When one He atom in non-crystalline Na2Si2O5 (at one cell's bottleneck, in a ring of 2 Na, 4 Si and 6 O atoms, centred 1.56 Å from the nearest atom of the undisturbed glass, closest contact He to Na 2.22 Å) is calculated with r²SCAN on r²SCAN+rVV10 geometries (remark: not checked against measurements; a learned potential made the glass; bonds of the glass change), the permeation activation energy EP (maximum along the most favorable pathway through the glass, measured from the free gas) is 0.71 eV and the diffusion barrier (highest point on the lowest-barrier path through the glass, relative to the lowest-energy site) is 0.68 eV. When Mo(PF3)5 adsorbed on Mo/N-terminated β-Mo2N(001) is calculated with rev-vdW-DF2 (remark: some starts fell apart, so it may be short-lived), the q_ads (Bader) is -1.10 e, the change in work function due to adsorption of one adsorbate per 1.62 nm² is 0.63 eV and the harmonic ν_max of the adsorbate is 863 cm-1. We ran r2SCAN on the Re_Ga defect in zinc-blende GaP in F-43m, #216 (energetically preferred configuration in each charge state) (remark: not checked against measurements) and found that its relaxation volume in charge state +1 with the Fermi level at the valence band maximum is 0.9 Å^3, its relaxation volume in charge state +1 with the Fermi level at the conduction band minimum is -2.1 Å^3, its slope of defect formation energy vs. (001) biaxial tensile strain, charge state +1, Fermi level at VBM is -6 meV/% and its strain coefficient of the formation energy for uniaxial stress along [110], tension positive, charge state q = +1, EF = VBM is -3 meV/%. When the aqueous cleavage of the Si-O bond of Si(OSiH3)2Cl-OSiH3 (a cluster model of SiO2) by water (helped by H3PO4) (3 further explicit waters, etchant at 1 mol/L, associative path) is calculated with PBE0-D3(BJ)/SMD//B3LYP-D4 (remark: this method missed its lab check; a structure keeps a stray imaginary mode), the Gibbs free energy barrier at 25 °C (largest rise from the reactants or any preceding minimum) is 65.9 kJ mol⁻¹ and the log10 of the Eyring rate constant per bond (s⁻¹) at 25 °C and 1 M etchant is 1.2. We ran r2SCAN on the Re_Ti defect in TiN in Fm-3m, #225 (remark: not checked against measurements) and found that its dissolution energy of Re with elemental bulk Re and Ti as reference states is 4.83 eV. We ran r2SCAN on an O atom (bonded to 1 In and 2 Ga; 3.81 Å from the defect) at interstitial H (charge -1; as H on metal; nearest metals In at 1.7 Å, Ga at 2.7 Å, In at 2.8 Å, Ga at 2.8 Å and Ga at 3.4 Å) in a-InGaO (In:Ga = 1:1) (remark: not checked against measurements; a learned potential made the glass; usually not the lowest form at this charge; without the cell's charged background, about 0.2 eV higher per unit of positive charge; with the core hole its sign may differ) and found that its initial-state contribution to the O 1s binding energy shift from the average over O atoms in the defect-free film is 0.10 eV and its O 1s binding energy shift in the initial-state approximation, relative to the same atom without the defect is 0.00 eV. We ran PBEsol on S diffusion along the [1-100] symmetric tilt boundary with a (11-24) boundary plane in hcp Ru (remark: the same calculation in r2SCAN missed its lab check; may depend on the cell's width) and found that its migration energy of the S–vacancy pair on Ru sites along [22-4-3] is 1.56 eV. We ran HSE06 on C_O-F complex near the a-SiO2/a-InGaZnO4 interface (in the amorphous InGaZnO4, 4.0 Å away from interface 1) (remark: one site in one model; includes a wider rearrangement of the stack; an unsure charge correction; not checked against measurements) and found that its energy required to remove the F atom to a free neutral atom at fixed defect charge +5 is 6.49 eV, its energy gain on capture of a free F atom (positive if bound), Fermi level at the a-InGaZnO4 valence band maximum is 1.74 eV, its dissociation energy for release of a free F atom, EF at midgap of a-InGaZnO4 is 3.06 eV and its binding energy Eb referenced to an isolated F atom, positive for a bound state, for the Fermi level at the conduction band minimum of amorphous InGaZnO4 is 4.34 eV. We ran r²SCAN on r²SCAN+rVV10 geometries on a Co atom (in C12H10Co2O6; bonded to 5 C, and to Al of the surface) of reacted dicobalt hexacarbonyl tert-butylacetylene (rearranged) on pristine AlN(10-10) (adsorption density 0.59 nm⁻²) (remark: other products may be lower; less sure, as electrons probably drifted into a level that the hole pulls down) and found that its Q_Bader of Co (final state, incl. core-hole charge) is 0.16 e and its change in adsorbate Bader electron population from the ground state to the core-hole state (overestimates electron transfer) is 0.29. When HCOO on acac-precovered Mo(321) (1.8 acac/nm²) (1.67 nm² cell, acac: acetylacetonate) is calculated with rev-vdW-DF2 (remark: this method missed its lab check on clean surfaces; the layer has a lower arrangement that the search missed), the reaction energy to form it from the gases H2O, CH4 and H2 is -0.48 eV. We ran HSE06-D3(BJ)//r²SCAN+rVV10 on the reaction Al* + 3 F* + 2 CH3COOH(g) → AlF(CH3COO)2(g) + 2 HF(g) at the added Al atom (originally bonded to 5 F) on α-AlF3(01-12) with a single AlF3 ad-unit (1.92 nm² surface cell) (remark: r2SCAN+rVV10 missed its lab check on which materials etch) and found that its overall energy of reaction per atom etched is 2.75 eV. When the reaction Ru(CO)4* → Ru(CO)3* + CO* on Ru/Si-terminated CsCl-type RuSi(110) precovered with 6.2 CH3 per nm² (surface cell area 0.97 nm²) is calculated with harmonic transition-state theory on rev-vdW-DF2 (remark: this method missed its lab check on clean surfaces' barriers; the surface itself rearranges; an adsorbed state may be short-lived; the layer rearranges into a higher form than its reference, and a lower one may exist; no saddle, as the path falls straight to the products; may be too fast, as any rise to the separated fragments isn't counted), the 200 °C forward rate constant, log10(k/s⁻¹) is 13.0, the 300 °C forward rate constant, log10(k/s⁻¹) is 13.0 and the 400 °C forward rate constant, log10(k/s⁻¹) is 12.9. When a SnSSe (S-Sn-Se from the bottom) on ZrS2 bilayer in AbC CbA stacking (stacking sequence read from the bottom up, capital letters denote anions, lattice-matched by strain) is calculated with LDA (remark: not checked against measurements), the stacking energy ΔE_stack relative to the AbC AcB registry is 71.03 meV per unit cell, the interlayer separation measured between the facing planes of atoms is 3.438 Å and the change in electrostatic potential from the bottom vacuum to the top vacuum is 419.4 mV. We ran PBEsol on r²SCAN geometries on Ga migration by the interstitial mechanism in WSi2 in I4/mmm (remark: not checked against measurements; may not be converged with the cell's size; a lower, disordered structure isn't counted) and found that its highest saddle-point energy along the Ga diffusion path relative to bulk Ga is 6.81 eV. When the reaction Ir(CH2CCH2)(CO)3* → Ir(CO)3* + CH2CCH2* on Ir(111) precovered with 6.2 CH3C per nm² (1.61 nm² cell) is calculated with r²SCAN+rVV10//rev-vdW-DF2 (remark: the same calculation in rev-vdW-DF2 missed its lab check on clean surfaces' barriers), the reverse activation barrier from the separately adsorbed products is 1.08 eV. We ran B3LYP-D4/C-PCM on the first transition state in the aqueous cleavage of the Si-N bond of SiH(OH)2-NHSiH3 (a cluster model of silicon nitride) by HF with HCl (3 further explicit waters, etchant at 1 mol/L, its parts already together, associative path; at this point: Si-F forms and H transfer) and found that its Si(central)–N(leaving) bond length is 1.903 Å, its unsigned wavenumber of the imaginary mode is 180 cm-1, its incipient Si–F bond length is 2.349 Å and its angle of the bond being formed to the leaving-group bond is 171 °. When the reaction Al-O + H2O → Al-OH + H-O of one molecule with one Al-O bond in amorphous LaAlO3 (at one 1.71 Å bond picked for a low transition state, with the attacked Al bonded to 4 O, and the leaving O to 1 Al and 2 La at angles of 128° and 130° to the bond) is calculated with r²SCAN+rVV10 (remark: a learned potential made the glass), the calculated Γ-point band gap of the cell before the molecule is introduced is 3.95 eV and the calculated Γ-point band gap of the supercell in the pre-reaction complex is 3.82 eV. We ran TASK on r²SCAN+rVV10 geometries on the Pt(111)/w-Al0.67Sc0.33N(0001)/Pt(111) capacitor in short circuit (8 cation planes thick, ordered alloy with zigzag chains of the rarer cation, fcc Pt strained to fit the film, abrupt single-domain model, with W in place of the metal of the electrode's first plane at its top interface, at the bottom electrode) (remark: the same calculation in r2SCAN+rVV10 missed its lab check; an electrode reconstructed; includes any change in the interface's bonding) and found that its n-type SBH difference between polarization states (away from minus toward the electrode) is -0.47 eV. We ran HSE06 on the C_Al–Ga_Al center in alpha-Al2O3 (charge +2, spin 1/2, about C1 symmetry, nucleus: Ga with 5 O at 1.81 to 2.12 Å, part of the defect, 4.26 Å from the atom with the most spin) and found that its nuclear quadrupole coupling constant (NQCC) of gallium-69 is 31.6 MHz, its electric field gradient asymmetry parameter is 0.65 and its Voronoi spin population of the atom is 0.000 electrons. We ran r²SCAN+rVV10 on the etch step (*Si)(*SiH)2SiH + Br(g) → (*Si)(*SiH)2Si• + HBr(g) (Br• taking H) on Si(110):H (1 H per top Si) (1.25 nm² surface cell) (remark: this method missed its lab check on barriers; no saddle was found; semilocal DFT tends to lower or remove radicals' barriers) and found that its reaction barrier relative to the initial structure of the pathway is 0.00 eV and its largest forward energy span between any two states of the reaction profile, including desorption is 0.31 eV. When polar orthorhombic (Pca21) Hf0.25Zr0.75O2 with Ga on 12.5% of the cation sites and compensating vacancies on 3.12% of the O sites (cell and ions relaxed to zero stress, single Zr21Hf7Ga4O62 SQS cell) is calculated with r²SCAN+rVV10 (remark: not checked against measurements; the polar phase is strongly distorted), the direction-averaged optical permittivity is 4.80. When the N_O–Sn_In center in ZnGaInO4 in P2/m, #10 (cation-ordered, In site with 6 O neighbours (mean 2.19 Å) and O site with 3 In + 1 Zn neighbours (mean 2.12 Å), moment 2 μB in charge state +2 and 1 μB in charge state +1, metastable configuration at charge +1) is calculated with HSE06 (remark: one charge is never the lowest (negative U); the pair isn't bound at some charges), the ε(2+/+) − Ev is 0.38 eV and the Ec − ε(2+/+) is 2.64 eV. When Co on La's site in hexagonal La2O3 in P-3m1 (net spin 4 μB at charge 0 and 3 μB at charge -1) is calculated with HSE06 (remark: such values missed their lab check), the lattice relaxation energy in charge state 0, starting from the relaxed structure of charge state -1 is 1.29 eV, the SHR in charge state 0, from the geometry of charge state -1 is 30, the ħω_eff, charge state q = 0, along the 0/-1 configuration coordinate is 39 meV, the lattice relaxation energy in charge state -1, starting from the relaxed structure of charge state 0 is 1.27 eV, the SHR in charge state -1, from the geometry of charge state 0 is 32 and the ħω_eff, charge state q = -1, along the 0/-1 configuration coordinate is 35 meV. We ran r²SCAN ΔSCF on r²SCAN+rVV10 geometries on a surface O atom (bonded to H and Si, and to Sr of the adsorbate; 0.1 Å above the adsorbate-free surface's top heavy atom; one of 2 alike) beside reacted Sr(C5Me5)2 (split into C10H15Sr (on O) and C10H16 (with H from the slab, with no bond to the surface)) on α-cristobalite SiO2(101) surface with 4.9 single silanol groups per nm² (adsorption density 0.61 nm⁻²) (remark: its lab check passed, but had no case like this; other products may be lower) and found that its O 1s BE (vs. E_vac of the adsorbate-free surface, one-point calibration to experiment) is 539.06 eV, its O 1s binding energy shift relative to the substrate peak is 1.09 eV, its initial-state O 1s chemical shift referenced to the substrate signal is 0.75 eV and its O 1s final-state shift vs. the substrate line is 0.34 eV.